crystal & functional & remark & common logarithm of an upper bound on the high-pressure-limit rate constant in s⁻¹ at 200 °C & common logarithm of an upper bound on the high-pressure-limit rate constant in s⁻¹ at 300 °C & common logarithm of an upper bound on the high-pressure-limit rate constant in s⁻¹ at 400 °C \\
\hline
gas-phase reaction ScI2 → ScI + I & a collision-limit estimate on PBE0-D3(BJ) & not checked against measurements; a ground state's spin is unsure & -25.0 & -18.0 & -13.1 \\
the gas-phase reaction Co(CO)2(NO)(N2) → Co(CO)2(NO) + N2 & a collision-limit estimate on r2SCAN-D4//PBE0-D3(BJ) & not checked against measurements; the functionals disagree widely; the program warned about an electronic state & 7.7 & 9.4 & 10.5 \\